Crystal	Method	Remark	Result
the gas-phase reaction Mn(SiH3)(CO)5 → Mn(SiH3)(CO)4 + CO	a collision-limit estimate on ωB97M(2)//PBE0-D3(BJ)	not checked against measurements	common logarithm of an upper bound on the high-pressure-limit rate constant in s⁻¹ at 200 °C -5.8; common logarithm of an upper bound on the high-pressure-limit rate constant in s⁻¹ at 300 °C -1.6; common logarithm of an upper bound on the high-pressure-limit rate constant in s⁻¹ at 400 °C 1.4
gas-phase reaction WCl2(NMe2)4 → WCl2(NMe2)3 + NMe2	a collision-limit estimate on r2SCAN-D4//PBE0-D3(BJ)	not checked against measurements	common logarithm of an upper bound on the high-pressure-limit rate constant in s⁻¹ at 200 °C -0.5